{"compound": "CaLa2NbO6", "space_group": "R-3", "method": "r2SCAN", "electric field gradient (EFG) Vzz at oxygen nuclei [×10²¹ V/m²]": 1.38, "O-site field-gradient asymmetry parameter": 0.82, "O NQCC (absolute value) [MHz]": 0.856, "highest nuclear quadrupole resonance frequency of oxygen [MHz]": 0.233}
{"compound": "Ti3Cu4Si6", "space_group": "I4/mmm, #139", "method": "r2SCAN", "electric field gradient (EFG) Vzz at copper nuclei [×10²¹ V/m²]": 1.02, "Cu-site field-gradient asymmetry parameter": 0.39, "Cu NQCC (absolute value) [MHz]": 5.41, "highest nuclear quadrupole resonance frequency of copper [MHz]": 2.77}
{"compound": "Li2In2Te3Se", "space_group": "C2", "method": "r2SCAN+rVV10", "electric field gradient (EFG) Vzz at lithium nuclei [×10²¹ V/m²]": -0.058, "Li-site field-gradient asymmetry parameter": 0.44, "Li NQCC (absolute value) [MHz]": 0.056, "highest nuclear quadrupole resonance frequency of lithium [MHz]": 0.029, "electric field gradient (EFG) Vzz at indium nuclei [×10²¹ V/m²]": -1.15, "In-site field-gradient asymmetry parameter": 0.32}
{"compound": "PbAl2Se2S2", "space_group": "Cccm, #66", "method": "r2SCAN+rVV10", "electric field gradient (EFG) Vzz at selenium nuclei [×10²¹ V/m²]": 6.37, "Se-site field-gradient asymmetry parameter": 0.76, "electric field gradient (EFG) Vzz at sulfur nuclei [×10²¹ V/m²]": 3.12, "S-site field-gradient asymmetry parameter": 0.72, "S NQCC (absolute value) [MHz]": 5.24, "highest nuclear quadrupole resonance frequency of sulfur [MHz]": 2.84}
{"compound": "high-pressure clinoenstatite (MgSiO3)", "space_group": "C2/c", "method": "r2SCAN", "electric field gradient (EFG) Vzz at silicon nuclei [×10²¹ V/m²]": -4.31, "Si-site field-gradient asymmetry parameter": 0.36}
{"compound": "C7H4EuO5P", "space_group": "Pna21", "method": "r2SCAN+rVV10", "electric field gradient (EFG) Vzz at phosphorus nuclei [×10²¹ V/m²]": 2.08, "P-site field-gradient asymmetry parameter": 0.73}
{"compound": "MgZr2Ir5B2", "space_group": "P4/mbm, #127", "method": "r2SCAN", "electric field gradient (EFG) Vzz at magnesium nuclei [×10²¹ V/m²]": 0.24, "Mg-site field-gradient asymmetry parameter": 0.00, "Mg NQCC (absolute value) [MHz]": 1.17, "highest nuclear quadrupole resonance frequency of magnesium [MHz]": 0.352, "electric field gradient (EFG) Vzz at zirconium nuclei [×10²¹ V/m²]": 2.13, "Zr-site field-gradient asymmetry parameter": 0.36}
{"compound": "Y2HfSi2", "space_group": "P4/mbm, #127", "method": "r2SCAN", "electric field gradient (EFG) Vzz at yttrium nuclei [×10²¹ V/m²]": -0.22, "Y-site field-gradient asymmetry parameter": 0.83, "electric field gradient (EFG) Vzz at hafnium nuclei [×10²¹ V/m²]": 16.4, "Hf-site field-gradient asymmetry parameter": 0.00, "Hf NQCC (absolute value) [MHz]": 1339, "highest nuclear quadrupole resonance frequency of hafnium [MHz]": 287}
{"compound": "Fe4OF7", "space_group": "Cm, #8", "method": "r2SCAN+U", "electric field gradient (EFG) Vzz at oxygen nuclei [×10²¹ V/m²]": -3.67, "O-site field-gradient asymmetry parameter": 0.14, "O NQCC (absolute value) [MHz]": 2.27, "highest nuclear quadrupole resonance frequency of oxygen [MHz]": 0.679}
{"compound": "FeZr2F11", "space_group": "Ibam, #72", "method": "r2SCAN+U", "electric field gradient (EFG) Vzz at iron nuclei [×10²¹ V/m²]": 9.99, "Fe-site field-gradient asymmetry parameter": 0.35, "electric field gradient (EFG) Vzz at zirconium nuclei [×10²¹ V/m²]": -4.38, "Zr-site field-gradient asymmetry parameter": 0.60, "Zr NQCC (absolute value) [MHz]": 18.6, "highest nuclear quadrupole resonance frequency of zirconium [MHz]": 5.27}
{"compound": "YPdCu", "space_group": "C2/m", "method": "r2SCAN", "electric field gradient (EFG) Vzz at yttrium nuclei [×10²¹ V/m²]": -0.97, "Y-site field-gradient asymmetry parameter": 0.86, "electric field gradient (EFG) Vzz at palladium nuclei [×10²¹ V/m²]": -6.09, "Pd-site field-gradient asymmetry parameter": 0.90, "Pd NQCC (absolute value) [MHz]": 97.2, "highest nuclear quadrupole resonance frequency of palladium [MHz]": 26.1}
{"compound": "La2P4O13 (lanthanum tetraphosphate)", "space_group": "C2221, #20", "method": "r2SCAN", "electric field gradient (EFG) Vzz at lanthanum nuclei [×10²¹ V/m²]": -5.41, "La-site field-gradient asymmetry parameter": 0.66, "La NQCC (absolute value) [MHz]": 27.0, "highest nuclear quadrupole resonance frequency of lanthanum [MHz]": 5.51}
{"compound": "Y2NiGa2", "space_group": "C2/m", "method": "r2SCAN", "electric field gradient (EFG) Vzz at nickel nuclei [×10²¹ V/m²]": 3.20, "Ni-site field-gradient asymmetry parameter": 0.34, "Ni NQCC (absolute value) [MHz]": 12.5, "highest nuclear quadrupole resonance frequency of nickel [MHz]": 6.39}
{"compound": "BaMnO(BO3)", "space_group": "Pnma", "method": "r2SCAN+U", "electric field gradient (EFG) Vzz at barium nuclei [×10²¹ V/m²]": 16.9, "Ba-site field-gradient asymmetry parameter": 0.82, "Ba NQCC (absolute value) [MHz]": 96.4, "highest nuclear quadrupole resonance frequency of barium [MHz]": 53.3, "electric field gradient (EFG) Vzz at manganese nuclei [×10²¹ V/m²]": -4.71, "Mn-site field-gradient asymmetry parameter": 0.84}
{"compound": "Sn2Se2S", "space_group": "Immm", "method": "r2SCAN+rVV10", "electric field gradient (EFG) Vzz at tin nuclei [×10²¹ V/m²]": 9.58, "Sn-site field-gradient asymmetry parameter": 0.04, "electric field gradient (EFG) Vzz at selenium nuclei [×10²¹ V/m²]": 4.87, "Se-site field-gradient asymmetry parameter": 0.12, "electric field gradient (EFG) Vzz at sulfur nuclei [×10²¹ V/m²]": -16.7, "S-site field-gradient asymmetry parameter": 0.39}
{"compound": "Rb3ThPu2S6", "space_group": "C2/m, #12", "method": "r2SCAN+rVV10", "electric field gradient (EFG) Vzz at thorium nuclei [×10²¹ V/m²]": 14.7, "Th-site field-gradient asymmetry parameter": 0.14, "Th NQCC (absolute value) [MHz]": 1103, "highest nuclear quadrupole resonance frequency of thorium [MHz]": 330}
{"compound": "K2Mn3Se4", "space_group": "Ibam", "method": "r2SCAN+rVV10", "electric field gradient (EFG) Vzz at potassium nuclei [×10²¹ V/m²]": 0.38, "K-site field-gradient asymmetry parameter": 0.15, "K NQCC (absolute value) [MHz]": 0.551, "highest nuclear quadrupole resonance frequency of potassium [MHz]": 0.276, "electric field gradient (EFG) Vzz at selenium nuclei [×10²¹ V/m²]": -6.37, "Se-site field-gradient asymmetry parameter": 0.15}
{"compound": "Rb2K2F5", "space_group": "Cmce, #64", "method": "r2SCAN", "electric field gradient (EFG) Vzz at rubidium nuclei [×10²¹ V/m²]": -7.31, "Rb-site field-gradient asymmetry parameter": 0.49, "Rb NQCC (absolute value) [MHz]": 23.6, "highest nuclear quadrupole resonance frequency of rubidium [MHz]": 12.3, "electric field gradient (EFG) Vzz at potassium nuclei [×10²¹ V/m²]": -1.43, "K-site field-gradient asymmetry parameter": 0.08}
{"compound": "tellurohauchecornite (BiNi9TeS8)", "method": "r2SCAN", "electric field gradient (EFG) Vzz at bismuth nuclei [×10²¹ V/m²]": -99.1, "Bi-site field-gradient asymmetry parameter": 0.00, "Bi NQCC (absolute value) [MHz]": 1011, "highest nuclear quadrupole resonance frequency of bismuth [MHz]": 168, "electric field gradient (EFG) Vzz at tellurium nuclei [×10²¹ V/m²]": 0.20, "Te-site field-gradient asymmetry parameter": 0.00}
{"compound": "InGaS3", "space_group": "Cmc21, #36", "method": "r2SCAN+rVV10", "electric field gradient (EFG) Vzz at indium nuclei [×10²¹ V/m²]": 2.69, "In-site field-gradient asymmetry parameter": 0.72, "In NQCC (absolute value) [MHz]": 50.2, "highest nuclear quadrupole resonance frequency of indium [MHz]": 8.00, "electric field gradient (EFG) Vzz at gallium nuclei [×10²¹ V/m²]": 4.42, "Ga-site field-gradient asymmetry parameter": 0.55}
{"compound": "PdAgSb4", "space_group": "P21/c, #14", "method": "r2SCAN", "electric field gradient (EFG) Vzz at palladium nuclei [×10²¹ V/m²]": -1.81, "Pd-site field-gradient asymmetry parameter": 0.16, "Pd NQCC (absolute value) [MHz]": 28.9, "highest nuclear quadrupole resonance frequency of palladium [MHz]": 8.61, "electric field gradient (EFG) Vzz at silver nuclei [×10²¹ V/m²]": 0.62, "Ag-site field-gradient asymmetry parameter": 0.16}
{"compound": "K2As", "space_group": "R-3m, #166", "method": "r2SCAN+rVV10", "electric field gradient (EFG) Vzz at arsenic nuclei [×10²¹ V/m²]": 29.2, "As-site field-gradient asymmetry parameter": 0.00, "As NQCC (absolute value) [MHz]": 219, "highest nuclear quadrupole resonance frequency of arsenic [MHz]": 110}
{"compound": "AgZn4Ga", "space_group": "C2/m", "method": "r2SCAN", "electric field gradient (EFG) Vzz at silver nuclei [×10²¹ V/m²]": 7.10, "Ag-site field-gradient asymmetry parameter": 0.09, "electric field gradient (EFG) Vzz at gallium nuclei [×10²¹ V/m²]": 8.70, "Ga-site field-gradient asymmetry parameter": 0.11, "Ga NQCC (absolute value) [MHz]": 36.0, "highest nuclear quadrupole resonance frequency of gallium [MHz]": 18.0}
{"compound": "SrNi2Al5", "space_group": "Immm, #71", "method": "r2SCAN", "electric field gradient (EFG) Vzz at strontium nuclei [×10²¹ V/m²]": 6.09, "Sr-site field-gradient asymmetry parameter": 0.20, "Sr NQCC (absolute value) [MHz]": 44.9, "highest nuclear quadrupole resonance frequency of strontium [MHz]": 7.46, "electric field gradient (EFG) Vzz at nickel nuclei [×10²¹ V/m²]": 1.18, "Ni-site field-gradient asymmetry parameter": 0.62}